DFT results

Rh(111) with subsurface interstitial P (most stable subsurface site at depths of 2.15 to 4.3 Å, 1.8 P per nm²) was studied in rev-vdW-DF2, where its maximum relaxation distance of any host atom equals 0.37 Å and its elastic strain energy stored in the host lattice equals 2.54 eV.